CuBi$_{2}$O$_{4}$ (No. 139) was studied in r2SCAN shifted to the HSE06 gap, where its refractive index at long wavelengths equals 2.64, its electronic permittivity equals 6.95, its refractive index at 589 nm equals 3.11, its birefringence at long wavelengths equals 0.374, its birefringence at 589 nm equals 0.874 and its onset of direct absorption at 1 per μm equals 2.12 eV.

CoBaTeO$_{6}$ (No. 5) was studied in r2SCAN+U, where its largest spin moment within a sphere equals 0.96 μB.

Pt$_{4}$Pd$_{2}$La$_{2}$P (No. 139) was studied in r2SCAN, where its volume equals 18.9 Å³ per atom.

TiInCuTe$_{3}$ (No. 11) was studied in r2SCAN+rVV10, where its resistivity times mean free path along worst axis equals 776 ×10⁻¹⁶ Ω m².

Within r2SCAN, PbIn$_{2}$AgBa (No. 107) is found to have a states at the Fermi level of 0.26 per eV per atom.

Within r2SCAN shifted to the HSE06 gap, CsGeON (Pca21) is found to have an onset of direct absorption at 1 per μm of 4.58 eV, a calculated onset above band gap of 0.39 eV, an onset of direct absorption at 10 per μm of 5.26 eV, a direct absorption at 589 nm of 0.00 per μm and an efficiency of an ideal solar cell 0.5 μm thick by direct absorption of 0.0 %.

Within r2SCAN, BaSrPd2Al4 (Amm2) is found to have a shear modulus of 31.2 GPa, a Young's modulus of 78.9 GPa, a Poisson ratio of 0.26, a density of 4.79 g/cm³, a hydrostatic bulk modulus of 53.1 GPa and a universal anisotropy index of 0.80.

Within r2SCAN, BiEuBa$_{2}$O$_{6}$ (No. 2) is found to have a field gradient Vzz (Ba) of 4.77 ×10²¹ V/m², a field gradient's asymmetry (Ba) of 0.17, a quadrupole coupling size (Ba) of 27.2 MHz, a highest NQR line (Ba) of 13.7 MHz, a field gradient Vzz (Bi) of 0.71 ×10²¹ V/m² and a field gradient's asymmetry (Bi) of 0.41.